DFT results

## one Ta atom on a free-standing pristine WSe2 monolayer with the trigonal prismatic 1H structure, at its final position after adsorption
r²SCAN+rVV10 results
remark: this method missed its lab check
magnitude of z relative to the sheet midplane: 3.21 Å